Simulation summary

Crystal; System; Functional; Remark; ⁷¹Ga quadrupolar coupling constant C_Q [MHz]; η_Q
amorphous InGaZnO4 of low density (5.53 g/cm³); Ga atom (bonded to 4 O at 1.84 to 1.86 Å), defect-free, quenched sample 6; r2SCAN; "such values missed their lab check; a learned potential made the glass"; -17.3; 0.32